First-principles data

## PbCaTi2O6 (space group P4/mmm), at 1.5 GPa
HSEsol results
calculated Eg: 3.25 eV

## NbTaK2O6 (space group P4mm), +2% biaxial strain in the (001) plane
HSE06@PBE results
calculated Eg: 3.34 eV
lab value: unstrained KTa0.5Nb0.5O3 (alloy): band gap 3.6 eV